According to Boltzmann equation in r²SCAN+U+rVV10, niobium molybdenum fluoride (NbMoF8) in Cmmm, No. 65 (temperature: 300) has a mean phonon linewidth normalized by frequency (Γ/ω) at T = 300 K in r2SCAN+U with dispersion corrections of 4.0 % and a coherence fraction κC/κL at 300 K (r2SCAN+U, BTE) of 15.49 %.